Simulation summary

- monoclinic HfO2, N replacing O complexed with a H interstitial defect, O site with 4 Hf ligands, mean bond length 2.20 Å, net spin moment 1 μB when the charge is -1 and 0 μB when it is -2, metastable geometry at charge -1: HSE06 (remark: one charge is never the lowest (negative U); the pair isn't bound at some charges; the host also self-traps holes; such values missed their lab check) PL FWHM (0 K, hole capture, initial charge -2) 0.55 eV
- gas-phase ion-pair formation e⁻ + MoCpF → MoF⁺ + Cp⁻ + e⁻: CCSD(T)//ωB97X-D3(BJ) (remark: not checked against measurements; some of this molecule's thresholds have a large triples correction) reaction threshold energy from thermochemistry at 0 K 10.37 eV
- a C dangling bond (backed by three Si) near the interface of SiO2 on the polar faces of 4H-SiC, 0.8 Å into the 4H-SiC from interface 2, the C face, (000-1), of 4H-SiC against SiO2, total charge 0, reaction: C• + H2 → C-H + H: HISS (remark: one path at one site in one model; the products have a lower arrangement; the same calculation in HSE06 missed its lab check) final-state energy relative to the isolated neutral dangling bond and gas-phase H2 0.50 eV
- D019 Al3Y (P63/mmc), r2SCAN structure: PBEsol + Boltzmann transport with a constant mean free path (remark: the same calculation in r2SCAN missed its lab check; so anisotropic that a polycrystal's value can lie far from the mean) low-field Hall coefficient R_0 for H ∥ a at T = 295 K 2.60 ×10⁻¹⁰ m³/C, ordinary Hall coefficient R_0 in the low-field limit (T = 295 K, H ∥ c, negative for electrons) -0.654 ×10⁻¹⁰ m³/C, ordinary R_H at 295 K (low-field limit, directional average, negative if electron-like) 1.51 ×10⁻¹⁰ m³/C
- isolated neutral P–Br diatomic system, lowest state found, E(AB) − E(A) − E(B): scalar-relativistic CCSD(T) (remark: not checked against measurements) E_int at R = 0.45 Å 1432.1 eV, E_int at R = 0.5 Å 1074.8 eV, E_int at R = 0.6 Å 601.0 eV, E_int at R = 0.7 Å 355.6 eV, E_int at R = 0.8 Å 225.2 eV, E_int at R = 0.9 Å 149.3 eV
- surface reaction WOF4* + Si* ⟶ WOF3* + SiF* on the W(110) slab: harmonic transition-state theory on optB88-vdW//rev-vdW-DF2 (remark: the same calculation in rev-vdW-DF2 missed its lab check on barriers) base-10 logarithm of the per-site forward rate constant in s⁻¹ at 200 °C and unit coverages 8.3, base-10 logarithm of the per-site forward rate constant in s⁻¹ at 300 °C and unit coverages 9.1, base-10 logarithm of the per-site forward rate constant in s⁻¹ at 400 °C and unit coverages 9.7, common logarithm of the rate constant of the back reaction in s⁻¹ per site, at 300 °C and unit coverages -0.4
- reaction cyclo[CH2CH2CH2CHCH]* → cyclo[CH2CH2CHCHCH]* + H* on N-terminated ε-TaN(10-11): harmonic transition-state theory on RPBE//rev-vdW-DF2 log10(k_f/s⁻¹) at 200 °C 6.4, log10(k_f/s⁻¹) at 300 °C 7.6, log10(k_f/s⁻¹) at 400 °C 8.4, common logarithm of the rate constant of the back reaction in s⁻¹ per site, at 300 °C and unit coverages 3.3, log₁₀ of the surface reaction probability per collision from the gas phase at 300 °C -4.7
- Ru (0001), bare, reaction MoCl5 → MoCl5* (between the inhibitors) at a full inhibitor layer of butanethiol (bound by BuSH → C4H9S* + ½ H2; 5.7 per nm²), less one molecule per cell,, A = 1.57 nm² per cell: r²SCAN+rVV10 (remark: not checked against measurements; the inhibitors move aside, over an unknown barrier; the top may be a constrained point on the way into the layer) E_TS − E(separated reactants) -1.76 eV
- amorphous SiO2 with a surface OH density of 4.1 nm⁻², C atom (in a molecule with no bond to the surface; bonded to 2 H, N and C; one of 2 alike) of intact adsorbed trimethyl(pyrrolidino)silane, areal coverage of 0.69 per square nanometer: r²SCAN ΔSCF on r²SCAN+rVV10 geometries (remark: its lab check passed, but had no case like this; one small patch, and a learned potential made the glass; the surface is metastable, as it has a lower form; at best metastable, as a reacted form is lower) C 1s XPS binding energy referred to the vacuum level of the surface before adsorption and calibrated to a single measured peak 291.07 eV
- InGaZnO4 (P2/m), Mn on Ga's site, with its cations ordered, net spin 2 μB at charge +2 and 3 μB at charge +1: HISS (remark: this method missed its lab check) transition level ε(2+/+) measured from the VBM 0.34 eV, transition level ε(2+/+) measured down from the CBM 3.70 eV
- HF adsorbed on bare TiN(111), ending in Ti, coverage 1.08 per nm², intact: r²SCAN+rVV10 (remark: the slab's magnetism is unchecked; the slab's magnetism is probably much exaggerated; at best metastable, as a reacted form is lower in r2SCAN+rVV10) surface deformation energy 0.03 eV, adsorbate contribution to the deformation energy 0.18 eV, interaction term of the adsorption energy, with adsorbate and surface in their deformed geometries -0.77 eV, nonlocal vdW term of the adsorption energy -0.09 eV, ΔZPE of adsorption -0.02 eV, top harmonic vibrational wavenumber of the adsorbate 2416 cm^-1
- pseudomorphic Co on Ni(110): PBEsol (remark: the same calculation in r2SCAN+rVV10 missed its lab check on wetting; the program warned about an electronic state) film growth energy per atom for ML 1 with unstrained bulk metal as the reference (negative sign = wetting) 0.12 eV, energy change per atom on transferring metal from its unstrained bulk to monolayer 3 0.00 eV, formation energy of the first monolayer per unit area, from the bulk metal and the bare substrate 0.22 J m⁻², mean adatom binding energy in the first ML, gas-phase atom reference (positive = bound) 5.70 eV
- SiH3CH2CHCH2(ads) → CH2CHCH2(ads) + SiH3(ads) on mixed-terminated (Co/Si) CoSi(100): rev-vdW-DF2 (remark: this method missed its lab check; it probably has a faster way to split) E_TS − E_IS, with the adsorbed reactant as initial state 1.14 eV, transition-state energy relative to the gas-phase reactant -1.09 eV
- Mo(110) surface alloy with 25 at.% Bi in the outermost layer: r²SCAN+rVV10 (remark: the added element's arrangement is assumed) work function Φ 4.20 eV
- SiCl2OCH(CH3)2(ads) on TiSi2(021) (C49 structure, Si termination, a < c < b): optB88-vdW//rev-vdW-DF2 (remark: the same calculation in rev-vdW-DF2 missed its lab check) formation energy with respect to gaseous CH4, H2O, SiH4, HCl and H2 -1.71 eV
- β-Ga2O3 (C2/m), P on O's site, charge 0, spin 1/2, on the O site with 3 Ga at a mean 1.91 Å, about Cs symmetry, nucleus: Ga with 4 O at 1.84 to 1.87 Å, 3.06 Å from the atom with the most spin, mean of 2 alike: PBEsol on HSE06 geometries (remark: this charge is never the stable one; the isotropic part lacks core polarization) isotropic hyperfine parameter a(⁶⁹Ga) -18.7 MHz, dipolar hyperfine coupling T(⁶⁹Ga) (A∥ = A_iso + 2T) 1.35 MHz